| formula | system | theory | remark | energy of the transition state less that on the clean surface, both relative to the gas [eV] |
|---|---|---|---|---|
| reaction Rh(C2H4)2(acac)* → Rh(C2H4)(acac)* + C2H4* on Rh(211) precovered with 7.9 NH per nm² | 1.78 nm² cell, acac: acetylacetonate | optB88-vdW//rev-vdW-DF2 | the same calculation in rev-vdW-DF2 missed its lab check on clean surfaces' barriers; a lower path, on which other bonds change too, may exist; it binds differently on the clean surface | 2.69 |
| CH3CH(CH3)OH(a) → CH3CH(CH2)OH(a) + H(a) on Ru(0001) precovered with 2.9 trimethylenemethane/nm² | 1.02 nm² cell, tmm: trimethylenemethane | rev-vdW-DF2 | this method missed its lab check on clean surfaces' barriers; it binds differently on the clean surface | 1.23 |
| H elimination from adsorbed SiH2Cl2 to adsorbed SiHCl2 on Si-terminated RhSi(011) (MnP-type, lattice axes b < a < c) carrying 10.1 F/nm² | 1.58 nm² cell | optB88-vdW//rev-vdW-DF2 | the same calculation in rev-vdW-DF2 missed its lab check on clean surfaces' barriers; the layer has a lower arrangement that the search missed; the surface itself rearranges; counts from the reactant's rearranged layer; may include a further rebuilding of the surface; it binds differently on the clean surface | 0.07 |
| decomposition of surface-bound CH3CH(CH3)OH to surface-bound CH3CH(CH3)O and H on Mo(110) with 2.7 coadsorbed CH2CHCH2 per nm² | 1.12 nm² cell | RPBE//rev-vdW-DF2 | the barrier may be too high, as the path starts above the reactants' lowest state | 0.69 |
| NbBr5* → NbBr4* + Br* on Cl-precovered, Si-terminated NbSi2(10-12) (7.8 Cl/nm²) | 1.53 nm² cell | rev-vdW-DF2 | this method missed its lab check on clean surfaces' barriers; the layer has a lower arrangement that the search missed; the surface itself rearranges; the layer rearranges into a higher form than its reference, and a lower one may exist; it binds differently on the clean surface | 2.87 |
| the reaction Ir(C2H4)2(Cp)* → Ir(C2H4)(Cp)* + C2H4* on Ir(111) precovered with 5.6 CO per nm² | 1.61 nm² cell | RPBE//rev-vdW-DF2 | DFT didn't follow the whole path; the clean surface's value is doubtful; it binds differently on the clean surface | 1.74 |
| SiH3Cl* ⟶ SiH3* + Cl* on a 8.9 nm⁻² Cl-precovered, Si-terminated Mo3Si(110) surface | 1.35 nm² cell | RPBE//rev-vdW-DF2 | the saddle has no imaginary mode on a rigid slab; the layer rearranges into a higher form than its reference, and a lower one may exist; DFT didn't follow the whole path; it binds differently on the clean surface | 4.79 |
| SiH3N(CH3)2* → SiH2N(CH3)2* + H* on Ni/Si-terminated NiSi(111) with 2.6 preadsorbed PF3 per nm² | 1.16 nm² cell | r²SCAN+rVV10//rev-vdW-DF2 | the same calculation in rev-vdW-DF2 missed its lab check on clean surfaces' barriers; the saddle has no imaginary mode on a rigid slab; the layer rearranges into a higher form than its reference, and a lower one may exist; it binds differently on the clean surface; the clean surface's value is doubtful | 0.30 |
| Si2Cl6* → SiCl2SiCl3* + Cl* on CoSi(100) (Co/Si-terminated) with 2.6 nm⁻² of preadsorbed acetylacetonate | 1.56 nm² cell, acac: acetylacetonate | r²SCAN+rVV10//rev-vdW-DF2 | the same calculation in rev-vdW-DF2 missed its lab check on clean surfaces' barriers; getting through the layer probably has a higher barrier; the slab's lower magnetic state isn't used; it binds differently on the clean surface; the clean surface's cell may differ in width | 1.93 |
| scission of SiH3CH3* into CH3* and SiH3* on Si-terminated WSi2 (112) in its tetragonal form, precovered with 12.9 O atoms per nm² | 1.24 nm² cell | RPBE//rev-vdW-DF2 | the surface itself rearranges; the layer rearranges into a higher form than its reference, and a lower one may exist; may include a further rebuilding of the surface; it binds differently on the clean surface | 2.25 |
| the reaction Ni(iPr-dad)2* → Ni(iPr-dad)* + iPr-dad* on Al/Ni-terminated NiAl(110) precovered with 1.8 CH3CH(CH2)CH3 per nm² | 1.64 nm² cell, iPr-dad: 1,4-diisopropyl-1,4-diazabutadiene | rev-vdW-DF2 | this method missed its lab check on clean surfaces' barriers; DFT didn't follow the whole path; the clean surface's value is doubtful | 0.23 |
| the reaction HCl* → Cl* + H* on Al/Co-terminated CoAl(110) precovered with 7.7 Cl per nm² | 0.91 nm² cell | RPBE//rev-vdW-DF2 | the saddle is mainly another motion than the bond's breaking; the clean surface's value is doubtful | 0.49 |
| reaction MoH2Cp2* + H* → MoHCp2* + H2* on Si-terminated tetragonal MoSi2(112) precovered with 7.3 H per nm² | 1.65 nm² cell | RPBE//rev-vdW-DF2 | the clean surface's value is doubtful; the clean surface's cell may differ in width | 0.50 |
| reaction Si2Cl6* → 2 SiCl3* on Ni-terminated δ-Ni2Si(100) (axes b < a < c) precovered with 3.8 Cl per nm² | 1.05 nm² cell | RPBE//rev-vdW-DF2 | the barrier may be too high, as the path starts above the reactants' lowest state; the surface itself rearranges; the layer rearranges into a higher form than its reference, and a lower one may exist; only an estimate, as no saddle converged; the clean surface's value is doubtful | 0.85 |
| Ta(CH3)3Cl–Cl bond-breaking step Ta(CH3)3Cl2* → Ta(CH3)3Cl* + Cl* on Al-terminated Al3Ta(110) with 5.0 C2H5 nm⁻² preadsorbed | 1.4 nm² cell | optB88-vdW//rev-vdW-DF2 | the same calculation in rev-vdW-DF2 missed its lab check on clean surfaces' barriers; the barrier may be too high, as the path starts above the reactants' lowest state; the layer rearranges into a higher form than its reference, and a lower one may exist; it binds differently on the clean surface | 1.01 |
| reaction Si3H8* + F* → SiH3SiH2SiH2* + HF* on Ru/Si-terminated CsCl-type RuSi(110) precovered with 12.3 F per nm² | 0.97 nm² cell | RPBE//rev-vdW-DF2 | the layer has a lower arrangement that the search missed; the barrier may be too high, as the path starts above the reactants' lowest state; the surface itself rearranges; the layer rearranges into a lower form than its reference; may include a further rebuilding of the surface; the clean surface was searched harder than the layer | 4.57 |
| the reaction IrCl(CO)3* → Ir(CO)3* + Cl* on Si-terminated IrSi(011) (axes b < a < c) precovered with 7.6 Cl per nm² | 1.57 nm² cell | optB88-vdW//rev-vdW-DF2 | the same calculation in rev-vdW-DF2 missed its lab check on clean surfaces' barriers; the barrier may be far too high, as the path may not begin at the reactant's lowest pose; the layer rearranges into a higher form than its reference, and a lower one may exist; it binds differently on the clean surface | 2.74 |
| the reaction HI* → H* + I* on Al-terminated γ-TiAl(110) precovered with 7.3 I per nm² | 1.37 nm² cell | RPBE//rev-vdW-DF2 | the layer has a lower arrangement that the search missed; the surface itself rearranges; counts from the reactant's rearranged layer; the search may have missed a lower arrangement of the layer; may include a further rebuilding of the surface; the clean surface's value is doubtful | 0.91 |
| SiH3SiH2–H bond-breaking step Si2H6* → SiH3SiH2* + H* on Si-terminated TaSi2(10-12) with 7.9 CH3 nm⁻² preadsorbed | 1.53 nm² cell | r²SCAN+rVV10//rev-vdW-DF2 | the same calculation in rev-vdW-DF2 missed its lab check on clean surfaces' barriers; the layer has a lower arrangement that the search missed; the layer rearranges into a higher form than its reference, and a lower one may exist; the barrier may be too low, as DFT didn't follow the whole path; it binds differently on the clean surface; the clean surface's value is doubtful | 1.21 |
| the reaction Al(CH3)2Cl* → Al(CH3)Cl* + CH3* on Al/Sc-terminated Al3Sc(111) precovered with 2.5 Me-amd per nm² | 2.03 nm² cell, Me-amd: N,N'-dimethylacetamidinate | r²SCAN+rVV10//rev-vdW-DF2 | the same calculation in rev-vdW-DF2 missed its lab check on clean surfaces' barriers; the layer rearranges into a higher form than its reference, and a lower one may exist; it binds differently on the clean surface; the clean surface's cell may differ in width | 0.46 |
| reaction TiCpCl3* → TiCpCl2* + Cl* on Si-terminated C54-TiSi2(111) precovered with 7.3 CH3 per nm² | 1.36 nm² cell | RPBE//rev-vdW-DF2 | the barrier may be too high, as the path starts above the reactants' lowest state; the surface itself rearranges; counts from the reactant's rearranged layer; the top may be too high, as its layer is in a higher form than the reactant's; may include a further rebuilding of the surface; it binds differently on the clean surface | 0.96 |
| the reaction Ru(C6H6)(chd)* → Ru(chd)* + C6H6* on Al-terminated RuAl(100) precovered with 14.9 Al per nm² | 1.61 nm² cell, chd: 1,3-cyclohexadiene | r²SCAN+rVV10//rev-vdW-DF2 | the same calculation in rev-vdW-DF2 missed its lab check on clean surfaces' barriers; the barrier may be too high, as the path starts above the reactants' lowest state; the layer is metastable; DFT didn't follow the whole path; the clean surface's value is doubtful | -0.26 |